DFT (PBEsol) run on Si(111) terminated with 2/3 I and 1/3 H under −0.5% strain (remark: counted from the hydrogen-terminated face) finished: added surface stress = -0.559 N/m